GaCoF<sub>6</sub> (R-3), +1.5% uniaxial deformation along [0001], cell otherwise fixed; HSE; largest spin moment on one atom 3.344 μB
SnReS<sub>4</sub> (C2/m), same cell size and shape as SnReSe<sub>4</sub>; HSE; largest spin moment on one atom 2.091 μB
K<sub>2</sub>FeFCl<sub>4</sub> (P4/mmm); GGA-PBEsol (remark: not the ground state); largest spin moment on one atom 3.923 μB
monoclinic ULi$_{2}$Se$_{3}$ (C2/m); HSE; largest spin moment on one atom 1.996 μB
LaV<sub>2</sub>O<sub>6</sub> (C2/m), under biaxial strain of -1.5% in the (010) plane; HSE; largest spin moment on one atom 0.565 μB
VSe<sub>2</sub> (R3m), at p = 0.5 GPa; HSE06+D3(BJ); largest spin moment on one atom 1.258 μB
C<sub>10</sub>H<sub>24</sub>N<sub>2</sub>NiO<sub>6</sub> (C2), at p = 1 GPa; vdW-DF-cx; largest spin moment on one atom 1.569 μB
Ca<sub>2</sub>OsBiO<sub>6</sub> (R-3), (0001) plane strained biaxially by -3%, remaining dimensions unchanged; optB88-vdW; largest spin moment on one atom 1.764 μB